ScMnRh2 (Fm-3m) was studied in DFT-PBEsol, where its density of states within about 0.4 eV of the Fermi energy equals 0.460 states/eV per atom, its DOS spin polarization near E_F equals 41.87 % and its highest spin moment of any atom equals 3.662 μ_B.
Within PBEsol+SOC, a substitutional scandium impurity at the yttrium site (Sc(Y)) (17-fold site) in YSi₃ (I4/mmm, No. 139) (sublattice concentration 1/8) is found to have a density of states within about 0.4 eV of the Fermi energy of 0.380 states/eV per atom.
Within r2SCAN+rVV10, neutral interstitial helium (Heᵢ) in ZrWGe (Pnma, No. 62) (24-atom host supercell) is found to have a density of states within about 0.4 eV of the Fermi energy of 0.397 states/eV per atom.
Within vdW-DF-cx, Sr₅Zn₆ (C2/m, No. 12) is found to have a density of states within about 0.4 eV of the Fermi energy of 0.805 states/eV per atom.
A neutral niobium vacancy (V(Nb)) (site 2 of 5) in Nb₁₂Al₃Sn (Pmmm, No. 47) (32-atom host supercell) was studied in DFT-r2SCAN, where its density of states within about 0.4 eV of the Fermi energy equals 1.042 states/eV per atom.
Y5Si3 (P63/mcm) was studied in mBEEF, where its density of states within about 0.4 eV of the Fermi energy equals 0.535 states/eV per atom.
A neutral H interstitial in Hf6TiN7 (R-3) (28-atom cell) was studied in DFT-HSE06, where its density of states within about 0.4 eV of the Fermi energy equals 0.265 states/eV per atom.
A substitutional tantalum impurity at the scandium site (Ta(Sc)) (3-fold site) in Sc₄P₃Te (P6₃/mmc, No. 194) (12.5% Ta-doped) was studied in AM05, where its density of states within about 0.4 eV of the Fermi energy equals 0.324 states/eV per atom.
Zr₂Ti₂Se₅Te₃ (P1, No. 1) was studied in HSE06+D3(BJ), where its density of states within about 0.4 eV of the Fermi energy equals 0.198 states/eV per atom.
Fe5Pt6Ni (Cmmm) was studied in HSE12s, where its density of states within about 0.4 eV of the Fermi energy equals 0.271 states/eV per atom, its DOS spin polarization near E_F equals -31.29 % and its highest spin moment of any atom equals 3.836 μ_B.
Neutral interstitial hydrogen (Hᵢ) in Ge₅Te₆ (C2/m, No. 12) (33-atom host supercell) was studied in DFT (LDA), where its density of states within about 0.4 eV of the Fermi energy equals 0.431 states/eV per atom.
TiNiCu4Al2 (Pmmm) (under +1% of biaxial strain in the (010) plane ({100} on the underlying tetragonal axes)) was studied in WC, where its density of states within about 0.4 eV of the Fermi energy equals 0.578 states/eV per atom.